First-principles data

At the optB88-vdW//rev-vdW-DF2 level, the fragmentation of adsorbed Nb(CH3)Cl into NbCl and CH3 adspecies on Si-terminated NbSi2(10-12) (remark: the same calculation in rev-vdW-DF2 missed its lab check) shows a barrier height from the adsorbed reactant to the transition state of 0.53 eV.
At the RPBE//rev-vdW-DF2 level, the reaction Rh(acac)(cod)* → Rh(cyclo[CH2CH2CHCHCH2CHCHCH])(acac)* + H* on Rh(111) precovered with 10.2 Si per nm² (1.57 nm² cell, acac: acetylacetonate, cod: 1,5-cyclooctadiene) (remark: a bond is so stretched that an adsorbate may be little more than its pieces; an adsorbed state may be short-lived; the barrier may be far too high, as the path may not begin at the reactant's lowest pose; the surface itself rearranges; only an estimate, as no saddle converged) shows a barrier height from the adsorbed reactant to the transition state of 1.48 eV.
According to optB88-vdW//rev-vdW-DF2, the reaction SiF(CH3)3* → Si(CH3)3* + F* on Ir(111) (remark: the same calculation in rev-vdW-DF2 missed its lab check) has a barrier height from the adsorbed reactant to the transition state of 1.22 eV and a transition-state energy referenced to the vapor-phase reactant of 0.70 eV.
At the rev-vdW-DF2 level, the reaction Al(dmap)* → Al* + dmap* on Ni(111) (dmap: 1-dimethylamino-2-propoxide) (remark: this method missed its lab check; DFT didn't follow the whole path) shows a barrier height from the adsorbed reactant to the transition state of 1.77 eV.
According to RPBE//rev-vdW-DF2, the reaction HF* → F* + H* on Al-terminated θ-CuAl2(001) precovered with 10.9 F per nm² (supercell area of 1.46 nm²) (remark: the surface itself rearranges; the layer rearranges into a lower form than its reference; the layer has a lower arrangement that the search missed; the barrier may be too high, as the path starts above the reactants' lowest state; counts from the reactant's rearranged layer; the top may be too high, as its layer is in a higher form than the reactant's; the search may have missed a lower arrangement of the layer; may include a further rebuilding of the surface; the saddle is mainly another motion than the bond's breaking) has a barrier height from the adsorbed reactant to the transition state of 0.82 eV.
According to r2SCAN+rVV10//rev-vdW-DF2, CH3C(CH2)CH3* → CH3C(CH2)CH2* + H* on Ru(10-15) (remark: the same calculation in rev-vdW-DF2 missed its lab check) has a barrier height from the adsorbed reactant to the transition state of 0.14 eV and a transition-state energy referenced to the vapor-phase reactant of -1.96 eV.
According to rev-vdW-DF2, the reaction SiH2CH3* → SiHCH3* + H* on Si-terminated C49-TiSi2(021) (axes a < c < b) (remark: this method missed its lab check) has a barrier height from the adsorbed reactant to the transition state of 0.38 eV.
According to optB88-vdW//rev-vdW-DF2, the reaction Ni(EtCp)2* → Ni(EtCp)* + (EtCp)* on Si-terminated NiSi2(111) (remark: the same calculation in rev-vdW-DF2 missed its lab check; the path may rise further; only an estimate, as no saddle converged) has a barrier height from the adsorbed reactant to the transition state of 0.73 eV and a transition-state energy referenced to the vapor-phase reactant of -0.92 eV.
According to r2SCAN+rVV10//rev-vdW-DF2, the surface reaction HCOOH_ads → HCOO_ads + H_ads on Mo(110) with 2.7 × 10¹⁴ cm⁻² of preadsorbed CH2CHCH2 (supercell area of 1.12 nm²) (remark: the same calculation in rev-vdW-DF2 missed its lab check on clean surfaces' barriers; the barrier may be too high, as the path starts above the reactants' lowest state) has a barrier height from the adsorbed reactant to the transition state of 0.62 eV, an Ea,rev (from separately adsorbed products) of 2.26 eV and a coverage-induced shift of the transition-state energy from its clean-surface value, both relative to the gas phase of 0.42 eV.
At the r2SCAN+rVV10//rev-vdW-DF2 level, the reaction Mo(C6H6)* → Mo(cyclo[CCHCHCHCHCH])* + H* on Mo/N-terminated β-Mo2N(001) (remark: the same calculation in rev-vdW-DF2 missed its lab check) shows a barrier height from the adsorbed reactant to the transition state of 0.78 eV.
According to rev-vdW-DF2, the reaction Al(CH2CHCH2)Cl2* → AlCl2* + CH2CHCH2* on Al/Co-terminated CoAl(110) (remark: this method missed its lab check; the saddle has no imaginary mode on a rigid slab) has a barrier height from the adsorbed reactant to the transition state of 0.00 eV and a transition-state energy referenced to the vapor-phase reactant of -2.99 eV.
According to optB88-vdW//rev-vdW-DF2, SiICH3* dissociation to CH3* and SiI* on the silicon-terminated hexagonal MoSi2(10-11) surface (remark: the same calculation in rev-vdW-DF2 missed its lab check) has a barrier height from the adsorbed reactant to the transition state of 1.31 eV.
At the r2SCAN+rVV10//rev-vdW-DF2 level, the reaction SiI2N(C(CH3)(NCH(CH3)2))(CH(CH3)2)* → SiIN(C(CH3)(NCH(CH3)2))(CH(CH3)2)* + I* on Ni-terminated δ-Ni2Si(100) (axes b < a < c) (remark: the same calculation in rev-vdW-DF2 missed its lab check) shows a barrier height from the adsorbed reactant to the transition state of 0.27 eV.
At the rev-vdW-DF2 level, the dissociation of adsorbed CH3CH to adsorbed CH3 and CH on Si-terminated TiSi(210) (lattice constants b < c < a) (remark: this method missed its lab check) shows a barrier height from the adsorbed reactant to the transition state of 1.71 eV.
According to RPBE//rev-vdW-DF2, iodine transfer from adsorbed SiBrI to the Si-terminated HfSi(210) surface (b < c < a setting) to form adsorbed SiBr has a barrier height from the adsorbed reactant to the transition state of 0.14 eV.
According to rev-vdW-DF2, *SiBrI → *SiI + *Br on TaSi2(10-12) (Si-terminated) (remark: this method missed its lab check) has a barrier height from the adsorbed reactant to the transition state of 0.19 eV.
According to r2SCAN+rVV10//rev-vdW-DF2, Ir(C2H4)F5(ads) → IrF5(ads) + C2H4(ads) on mixed-terminated (Al/Ir) IrAl(110) (remark: the same calculation in rev-vdW-DF2 missed its lab check; only an estimate, as no saddle converged) has a barrier height from the adsorbed reactant to the transition state of 0.44 eV.
According to r2SCAN+rVV10//rev-vdW-DF2, AlH3* → AlH2* + H* on Cu(111) (remark: the same calculation in rev-vdW-DF2 missed its lab check) has a barrier height from the adsorbed reactant to the transition state of 0.04 eV and a transition-state energy referenced to the vapor-phase reactant of -2.22 eV.
According to RPBE//rev-vdW-DF2, the reaction CH3CH2CH3* → CH3CH2CH2* + H* on W(110) (remark: the reactant is unbound in this method, so this means little) has a barrier height from the adsorbed reactant to the transition state of 0.91 eV.
According to r2SCAN+rVV10//rev-vdW-DF2, the Br-loss step TiNBr(a) → TiN(a) + Br(a) on the N/Ti-terminated TiN(100) slab (remark: the same calculation in rev-vdW-DF2 missed its lab check) has a barrier height from the adsorbed reactant to the transition state of 1.23 eV.
According to rev-vdW-DF2, the reaction Co(tmeda)* → Co* + tmeda* on Co/Si-terminated CoSi(100) (tmeda: tetramethylethylenediamine) (remark: this method missed its lab check; DFT didn't follow the whole path) has a barrier height from the adsorbed reactant to the transition state of 1.31 eV.
According to RPBE//rev-vdW-DF2, the reaction Pt(MeCp)(CH3)* → Pt(MeCp)* + CH3* on Si-terminated PtSi(011) (axes b < a < c) has a barrier height from the adsorbed reactant to the transition state of 0.19 eV.
At the r2SCAN+rVV10//rev-vdW-DF2 level, the reaction Rh(Me-amd)(CO)* → Rh(CO)* + Me-amd* on Si-terminated MnP-type RhSi(011) (axes b < a < c) (Me-amd: N,N'-dimethylacetamidinate) (remark: the same calculation in rev-vdW-DF2 missed its lab check) shows a barrier height from the adsorbed reactant to the transition state of 0.42 eV.
At the RPBE//rev-vdW-DF2 level, the reaction CH3N* → CH3* + N* on Al/Rh-terminated RhAl(110) shows a barrier height from the adsorbed reactant to the transition state of 2.10 eV.